Calculated properties

At the DFT-LDA level, Co₂VHfSi₂ [Pmn2₁, #31] shows a D(E) averaged from about 0.4 eV below to about 0.4 eV above E_F of 0.801 states/eV per atom.

At the r2SCAN meta-GGA level, MgIrNiGa [F-43m] shows a D(E) averaged from about 0.4 eV below to about 0.4 eV above E_F of 0.389 states/eV per atom.

According to HSE06 hybrid DFT, CoPt3 [Pm-3m] has a D(E) averaged from about 0.4 eV below to about 0.4 eV above E_F of 0.559 states/eV per atom, a degree of spin polarisation around E_F of -2.38 % and a largest atomic spin magnetic moment of 2.485 μ_B. As measured, it has an ordered moment of 1.64 μB (L1_2 ordered, for Co, bulk, chemically ordered, polarized neutron scattering).

At the DFT (PBEsol) level, neutral antisite Ga on the In sublattice (Ga_In) (2-fold site) in Ga₆In₂N₇Sb [Pm, #6] (32-atom supercell) shows a D(E) averaged from about 0.4 eV below to about 0.4 eV above E_F of 0.107 states/eV per atom.

According to rMS-RPBEl, Sb at the Ti position (Sb_Ti) in D022 titanium trialuminide (20% Sb-doped) has a D(E) averaged from about 0.4 eV below to about 0.4 eV above E_F of 0.409 states/eV per atom.

At the rev-vdW-DF2 level, Ta substituting for Hf in Hf4SiP [P4/mcc] (1 in 16) shows a D(E) averaged from about 0.4 eV below to about 0.4 eV above E_F of 0.419 states/eV per atom.

According to r2SCAN meta-GGA, Pt₄Ta₃HfSi₄ [Pm, #6] has a D(E) averaged from about 0.4 eV below to about 0.4 eV above E_F of 0.462 states/eV per atom and a formation energy referenced to the Pnma phases of HfPtSi and TaPtSi of 5.247 meV per atom.

At the HSE06 hybrid DFT level, Pt at the Sb position (Pt_Sb) in permingeatite (Cu₃SbSe₄) (1/4 substitution) shows a D(E) averaged from about 0.4 eV below to about 0.4 eV above E_F of 0.148 states/eV per atom.